[LDA] Zr5Sn3 [P63/mcm]: density of states within about 0.4 eV of the Fermi level = 0.668 states/eV per atom
[r2SCAN+rVV10] MnRu₂As [#123]: density of states within about 0.4 eV of the Fermi level = 0.517 states/eV per atom, spin polarisation near the Fermi level = 65.99 %, largest spin moment on one atom = 3.627 μB
[v2-sregTM] Ag₃VF₈ [#21], neutral missing silver atom (2-fold site), supercell of 36 atoms: density of states within about 0.4 eV of the Fermi level = 0.405 states/eV per atom, spin polarisation near the Fermi level = -30.60 %, net spin moment of the cell = 0.987 μB, largest spin moment on one atom = 0.162 μB
[PBEsol] SrCa₂LaIr [#123], neutral missing calcium atom (site 2 of 2), supercell of 30 atoms: density of states within about 0.4 eV of the Fermi level = 0.804 states/eV per atom
[WC] Ni₄PdAlGa₂ [#123]: density of states within about 0.4 eV of the Fermi level = 0.423 states/eV per atom
[HSE06] CePd₂Al₂In₆ [#12]: density of states within about 0.4 eV of the Fermi level = 0.228 states/eV per atom, spin polarisation near the Fermi level = 0.43 %, largest spin moment on one atom = 1.014 μB
[HISS] HfNb₂Si₂C₅ [#8], yttrium-on-niobium substitution (site 1 of 2), 1 out of 6 (remark: doubtful: the average over energy may be far from the value at the Fermi level itself, and can even change the other way): density of states within about 0.4 eV of the Fermi level = 0.245 states/eV per atom
[vdW-DF3-opt2] Hf2ZrScAl6 [C2]: density of states within about 0.4 eV of the Fermi level = 0.636 states/eV per atom
[PBEsol] RuAgSn₄ [#69], neutral ruthenium self-interstitial, supercell of 24 atoms: density of states within about 0.4 eV of the Fermi level = 0.359 states/eV per atom
[optB88-vdW] Nb₂SnPb₃ [#43]: density of states within about 0.4 eV of the Fermi level = 0.582 states/eV per atom
[HSE06] Ba₂MgPd₄In₃ [#21], strontium-on-barium substitution, 1 out of 6: density of states within about 0.4 eV of the Fermi level = 0.437 states/eV per atom
[mBEEF] NbRuAl₂ [#123], cadmium-on-aluminum substitution, Cd doping level: 12.5%: density of states within about 0.4 eV of the Fermi level = 0.544 states/eV per atom
[r2SCAN+rVV10] WIrO6 [Fm-3m]: density of states within about 0.4 eV of the Fermi level = 0.511 states/eV per atom
[PBEsol] Ti₄Nb₂CN₅ [#12], oxygen-on-nitrogen substitution (site 3 of 3), 1 out of 15: density of states within about 0.4 eV of the Fermi level = 0.400 states/eV per atom
[LDA] tantalum triselenide (TaSe₃) [#11], gold-on-tantalum substitution (site 1 of 2), 1 out of 12: density of states within about 0.4 eV of the Fermi level = 0.284 states/eV per atom
[PBEsol] ZnVAlO₄ [#74], manganese-on-vanadium substitution, 1 out of 4: density of states within about 0.4 eV of the Fermi level = 0.351 states/eV per atom, spin polarisation near the Fermi level = 95.44 %, net spin moment of the cell = 10 μB, largest spin moment on one atom = 3.571 μB
[PBEsol] Sr2CaRuO6 [Fm-3m] (remark: not the ground state): density of states within about 0.4 eV of the Fermi level = 0.388 states/eV per atom, spin polarisation near the Fermi level = 50.95 %, shear modulus (Hill average) = 36.58 GPa, Young's modulus (Hill average) = 99.99 GPa, elastic constant C11 = 255.9 GPa, elastic constant C12 = 59.49 GPa
[HISS] La₃HfBi₅ [#193], lead-on-bismuth substitution (7-fold site), Pb doping level: 10%: density of states within about 0.4 eV of the Fermi level = 0.279 states/eV per atom
[r²SCAN] Sc₈Sn₃GeN₂ [#38]: density of states within about 0.4 eV of the Fermi level = 0.648 states/eV per atom, energy of mixing from Sc4Sn2N and Sc4Ge2N in the I4/mmm structure = 11.56 meV/atom
[HISS] Zr₃Co₄Ge₂Si₂ [#71]: density of states within about 0.4 eV of the Fermi level = 0.321 states/eV per atom
[TM] TaRu3 [P63/mmc], neutral Ta-on-Ru antisite, 24-atom cell: density of states within about 0.4 eV of the Fermi level = 1.002 states/eV per atom
[PBEsol] Nb₃Ti₃Ge₂Si [#189]: density of states within about 0.4 eV of the Fermi level = 0.795 states/eV per atom
[HSE06] RuNiSi [#156]: density of states within about 0.4 eV of the Fermi level = 0.399 states/eV per atom
[r²SCAN] Au₈CuGe₂ [#12]: density of states within about 0.4 eV of the Fermi level = 0.288 states/eV per atom
[optB88-vdW] Pt₃In₂ [#194], copper-on-platinum substitution, 1 out of 24: density of states within about 0.4 eV of the Fermi level = 0.231 states/eV per atom
[PBEsol] WSi₄C₅ [#160], phosphorus-on-carbon substitution (site 1 of 5), P doping level: 6.67%: density of states within about 0.4 eV of the Fermi level = 0.233 states/eV per atom
[r²SCAN] Cs₂AgPbCl₆ [#139]: density of states within about 0.4 eV of the Fermi level = 0.150 states/eV per atom
[HSE06] La4BiAsSe2 [P2/m], neutral La vacancy (next to 1 As, 2 Bi and 3 Se), 32-atom cell: density of states within about 0.4 eV of the Fermi level = 0.283 states/eV per atom
[HSE06] Ti₅Nb₂Au [#139], tungsten-on-titanium substitution (next to 8 Ti), 1 out of 20: density of states within about 0.4 eV of the Fermi level = 0.934 states/eV per atom
[AM05] Ta₂NbMo₃ [#123]: density of states within about 0.4 eV of the Fermi level = 0.756 states/eV per atom
[HSEsol] Fe₅Ni₆Si [#12], neutral missing nickel atom (next to 6 Fe, 4 Ni and 2 Si), supercell of 24 atoms: density of states within about 0.4 eV of the Fermi level = 0.342 states/eV per atom, spin polarisation near the Fermi level = -34.99 %, net spin moment of the cell = 37.2 μB, largest spin moment on one atom = 3.276 μB
[r2SCAN+D3(BJ)-ATM] Sr6Y3CdAg5 [Cmmm], close pair: density of states within about 0.4 eV of the Fermi level = 0.874 states/eV per atom